DFT results

r²SCAN gives Se on Si's site at the 90° Shockley partial in Si (Fd-3m) (Burgers vector 1/6⟨112⟩, line along ⟨110⟩, glide plane (111), core structure: glide set, with the single-period reconstruction, one defect per 15.4 Å of line) (remark: this method missed its lab check; the clean core has a lower form, which was corrected for) a dislocation binding energy with the Fermi level at the middle of the band gap, positive if attractive, defect charge +1 in the bulk and 0 at the dislocation core of 1.26 eV, a defect–dislocation interaction energy at defect charge q = +1, with attraction counted as positive of 1.07 eV and a defect–dislocation interaction energy at defect charge q = 0, with attraction counted as positive of 1.46 eV.
HSE06 on r²SCAN geometries gives P substituting for C at the Si-core basal-plane 30° Shockley partial in hexagonal SiC (P63mc) (4H polytype, Burgers vector 1/3⟨1-100⟩, line along ⟨11-20⟩, glide plane (0001), core structure: glide set, with its core atoms paired along the line, one defect per 12.3 Å of line) (remark: the same calculation in r2SCAN missed its lab check in Si) a defect–dislocation interaction energy at defect charge q = +1, with attraction counted as positive of 0.97 eV.
dielectric-dependent r²SCAN hybrid on r²SCAN geometries predicts that substitutional Se on the P site at the P-core 30° Shockley partial in cubic InP (F-43m) (Burgers vector 1/6⟨112⟩, line along ⟨110⟩, glide plane (111), core structure: glide set, with its core atoms paired along the line, one defect per 16.7 Å of line) (remark: the same calculation in r2SCAN missed its lab check in Si; only the best place tried, as it's hardly bound or is repelled; includes the potential of a charged line, which depends on the cell) has a defect–dislocation interaction energy at defect charge q = +1, with attraction counted as positive of -0.04 eV.
HSE06 on r²SCAN geometries predicts that substitutional Cr on the Ga site at the Ga core of the undissociated 60° dislocation in cubic GaAs (F-43m) (Burgers vector 1/2⟨110⟩, line along ⟨110⟩, glide plane (111), core structure: glide set, with a 5/7 ring and a single period, one defect per 16.0 Å of line) (remark: the same calculation in r2SCAN missed its lab check in Si; includes the potential of a charged line, which depends on the cell) has a defect–dislocation interaction energy at defect charge q = -1, with attraction counted as positive of 0.89 eV.
dielectric-dependent r²SCAN hybrid on r²SCAN geometries gives substitutional B on the C site at a perfect 60° dislocation in cubic C (Fd-3m) (Burgers vector 1/2⟨110⟩, line along ⟨110⟩, glide plane (111), core structure: glide set, with a 5/7 ring and its core atoms paired along the line, one defect per 10.1 Å of line) (remark: the same calculation in r2SCAN missed its lab check in Si) a defect–dislocation interaction energy at defect charge q = -1, with attraction counted as positive of 1.45 eV.
RPBE on PBEsol geometries predicts that substitutional V on the Nb site at the 1/2⟨111⟩ screw dislocation in cubic Nb (Im-3m) (Burgers vector 1/2⟨111⟩, line along ⟨111⟩, one defect per 8.5 Å of line) (remark: the same calculation in r2SCAN missed its lab check in other metals) has a dislocation binding energy Eb (Eb > 0 means attraction) of 0.04 eV.